Calculated properties

Task: estimate the r²SCAN, from the Fermi surface result for MnP-type PRu.
Answer: mean plasma frequency 2.01 eV

Task: estimate the r²SCAN+rVV10 result for BrCdS2Sb in C2/m, No. 12.
Answer: lattice thermal conductivity along a at 300 K by the Boltzmann equation in r2SCAN 0.75 W/(m K), lattice thermal conductivity along b at 300 K by the Boltzmann equation in r2SCAN 1.65 W/(m K), lattice thermal conductivity along c at 300 K by the Boltzmann equation in r2SCAN 0.70 W/(m K), free path beyond which half of the heat is carried at 300 K by the Boltzmann equation in r2SCAN 8.0 nm, mean lattice thermal conductivity with one isotope of each element at 300 K by the Boltzmann equation in r2SCAN 1.04 W/(m K) and share of the heat-carrying phonons' scattering that is by four-phonon collisions at 300 K by the Boltzmann equation in r2SCAN 15.3 %

Q: What does r²SCAN give for the (11-22) Fe4GaMn surface in P3m1, No. 156?
A: The surface energy is 2.07 J/m².

Q: What does r²SCAN give for the (210) HgSe4Zn3 surface in Pmn21, No. 31?
A: The surface energy is 0.31 J/m².

Q: What does HSE give for La2O5Sr2 in Cmce, No. 64?
A: The magnetic moment is 0.00 μB per atom.

Task: estimate the r²SCAN+rVV10 result for Li2GaBS4 in I-4.
Answer: shear modulus 30 GPa and Young's modulus 78 GPa

Q: What does B3LYP give for CdMg2Se2Te in Cmc21, No. 36?
A: The computed band gap is 2.95 eV.

Task: estimate the r²SCAN+rVV10 result for Bi6IO12 in R-3, No. 148.
Answer: formation energy -1.12 eV per atom

Q: What does r²SCAN, without spin-orbit coupling, over all directions give for As2O6Pb in P-31m, No. 162?
A: The electron effective mass is 0.39 electron masses.

Q: What does the Bethe-Salpeter equation (on r²SCAN's bands) give for Ge2InLiO6 in C2/c, No. 15?
A: The binding energy of the lowest singlet exciton by the Bethe-Salpeter equation is 0.427 eV, the height of the lowest singlet exciton above the lowest triplet is 96.2 meV, the best-polarised oscillator strength of the first bright exciton is 2.0 per nm³, the total oscillator strength of the first bright exciton is 0.671 per nm³, the separation of the lowest singlet from the first that isn't dark is 0.000 meV and the height of the first bright exciton above the lowest singlet is 0.000 meV.

Task: estimate the r²SCAN result for the (10-1) Magnéli phase O9V5 surface.
Answer: surface energy 1.11 J/m²

Q: What does r²SCAN+rVV10 give for F6GeKLi in P312, No. 149?
A: The bulk modulus is 36 GPa.

Q: What does the bands' velocities (r²SCAN, with PBEsol's spin-orbit correction) give for LuZr2N3 in Immm?
A: The plasma energy in r2SCAN is 6.85 eV.

Q: What does Boltzmann equation in r²SCAN give for Ag2Al2Te3S in C2?
A: The share of the lattice thermal conductivity that is tunnelling between modes in r2SCAN at 300 K is 7.07 %, the ratio of the best direction's lattice thermal conductivity to the worst's at 300 K by the Boltzmann equation in r2SCAN is 1.32, the lattice thermal conductivity in its worst direction at 300 K by the Boltzmann equation in r2SCAN is 0.94 W/(m K), the mean width of the phonons, as a share of their frequency, in r2SCAN at 300 K is 3.2 % and the mean lattice thermal conductivity at 300 K by the Boltzmann equation in r2SCAN is 1.12 W/(m K).

Task: estimate the HSEsol result for BeGe2Sb4Zn in I-42m, No. 121.
Answer: volume 26.1 Å³ per atom

Task: estimate the a fit to the RPA's screening (on r²SCAN's bands) result for hexagonal Li2O2.
Answer: inverse range of the screening 1.42 Å⁻¹